Computed values

Compound; Symmetry; Case; Theory; Remark; Result
Ru2AgCu3; Amm2, No. 38; -; BEEF-vdW; -; heat of formation 0.4 eV per atom
Ti3S5Se; P3m1; -; HISS; -; computed bandgap energy 0.9 eV
Zn3MoO6; R3; -; OFR2; -; average volume per atom 11 Å3/atom
Sb2Te5; Fdd2, No. 43; -; PBEsol; doubtful; average volume per atom 38 Å3/atom
La2InTe; P4/mmm, No. 123; -; PBEsol; -; "elastic stiffness c44 12.33 GPa; directionally averaged bare plasma frequency 3.137 eV; bare in-plane plasma frequency ω_p,ab 2.948 eV; intraband plasma frequency ω_p (E ∥ c) 3.485 eV; orientationally averaged ρλ figure of merit 21.31 10⁻¹⁶ Ω m²; ab-plane ρ × λ 23.16 10⁻¹⁶ Ω m²"
Cs2NaInBr3Cl3; Fmm2; -; LDA; doubtful: it includes the strain energy of another functional's geometry; heat of formation -1.8 eV per atom
HfCuAl; Immm, No. 71; -; HSE06; -; computed bandgap energy 0.0 eV
Sr2Ag2SiGe; P4mm, No. 99; -; LDA; -; heat of formation -0.4 eV per atom
GeIBr2; C2/m, No. 12; at p = 6 GPa; HSE06+D3; -; average volume per atom 29 Å3/atom
Ba2Zn2SiGe; P-6m2; -; PET-MAD-S 1.6 (machine-learned potential); -; "Hill shear modulus 33.27 GPa; E_Hill 80.95 GPa; elastic stiffness c11 100.5 GPa; elastic stiffness c12 18.57 GPa; elastic stiffness c13 28.46 GPa; elastic stiffness c33 77.39 GPa"
Ca2In3GaTe8; Pm, No. 6; +3.6% biaxial strain in (010), no Poisson relaxation; optPBE-vdW; -; "strain energy E_s 16.33 meV per atom; average in-plane stress (σ_xx + σ_yy)/2 (tensile > 0) 1.885 GPa"
Sc3AgIn2; P4/mmm, No. 123; -; N12; -; heat of formation -0.4 eV per atom
La6GaFeO2; Fm-3m, No. 225; -; PBEsol; not the ground state; magnetic moment 0.3 μ_B/atom
LiPd2In; Fm-3m, No. 225; -; HISS; -; "DOS within ~0.2 eV of E_F 0.335 states/eV per atom; average Fermi velocity 9.570 10⁵ m/s"
YSc4InN6; Pmmm; -; PBEsol; -; "lowest optical-branch frequency at the BZ center (negative for an imaginary mode) 80.91 1/cm; Tr(κ_L)/3 at 300 K 9.402 W/m·K; lattice thermal conductivity (κ_xx + κ_yy + κ_zz)/3 at 300 K with one isotope per element 9.406 W/m·K"
YAgSn2S4; P2/m, No. 10; -1% uniaxial strain parallel to [001]; r²SCAN; without LO-TO splitting; ω_max(Γ) 281 1/cm
Cd3ZnTe3S; Pmm2, No. 25; -; r²SCAN; -; "reciprocal of the direction-averaged inverse hole effective mass 0.501 mₑ; maximum zone-centre vibrational frequency of the computational cell 256.0 1/cm; ΔH_mix relative to Cd3ZnS4 (Pmm2) and Cd3ZnTe4 (Pmm2) 38.33 meV per atom"
RbK2InCl4; P2/m, No. 10; (001) plane strained biaxially by -1.5%; mBJ; -; computed bandgap energy 4.3 eV
MgSe (magnesium selenide); P42/mnm, No. 136; (100) plane strained biaxially by +1.6%; PBEsol; -; static dielectric constant κ 7
GaAl2As3; Cmc21, No. 36; -; GFN1-xTB (tight binding); -; lowest optical-branch frequency at the BZ center (negative for an imaginary mode) 42.80 1/cm
BeAg2SnTe4; I-42m, No. 121; -; PET-OMat-S (machine-learned potential); -; heat of formation -0.2 eV per atom
RbI2; I4/mmm, No. 139; -; mBEEF; -; average volume per atom 53 Å3/atom
RuPt2Au; P4/mmm, No. 123; -; PBEsol; -; average volume per atom 15 Å3/atom
Ba2In6BiSb; Amm2, No. 38; -; PBEsol; -; mean nearest-neighbour (NN) distance of antimony for a coordination number of 5 3.096 Å
Li3Ag2AuAt6; P31m; -; DD-RSH-CAM; -; computed bandgap energy 2.6 eV
Cd2SnSiAs4; I-4, No. 82; -; SevenNet-l3i5 (machine-learned potential); -; average volume per atom 27 Å3/atom
L10 VPt; -; +2% uniaxial strain parallel to [001]; optB88-vdW; -; "DOS within ~0.2 eV of E_F 0.746 states/eV per atom; average Fermi velocity 4.491 10⁵ m/s; strain energy E_s 5.889 meV per atom; uniaxial tensile stress (negative in compression) 6.488 GPa"
TiTa2Mo3; Cmm2, No. 35; -; r²SCAN; -; resistivity ρ at 300 K 28 μΩ-cm
AlNb2Ru3; P4/mmm, No. 123; -; HSE06; -; computed bandgap energy 0.0 eV
Mg2Si2Bi3Sb; C2, No. 5; -; SevenNet-l3i5 (machine-learned potential); -; "Hill shear modulus 10.27 GPa; E_Hill 28.33 GPa; Poisson's ratio ν_H in the Hill approximation 0.379; longitudinal sound speed in the polycrystalline material 3.172 km/s; aggregate shear-wave velocity V_S 1.399 km/s; Debye temperature derived from elastic moduli 145.5 K"
Cu2HgPbSe2Te2; Fmm2, No. 42; -; PBEsol; -; lowest optical-branch frequency at the BZ center (negative for an imaginary mode) 36.85 1/cm
In2NSb; R3m, No. 160; -; PET-MAD-S 1.6 (machine-learned potential); -; heat of formation 0.1 eV per atom